Computed values

A (100) slab of RuTaO4 (#65) (slab thickness = 12.8 Å) was studied in SevenNet-0 (machine-learned potential), where its surface energy equals 1.23 J/m².